ordered Cd0.5Zn0.5O in #115, in the MgZnO2 lattice | DFT (PBEsol) | theoretical band gap: 0.0 eV
NbCo2Al in #123 | DFT-LDA | density of states within about 0.2 eV of the Fermi level: 0.752 states/eV per atom | mean Fermi velocity: 3.747 10⁵ m/s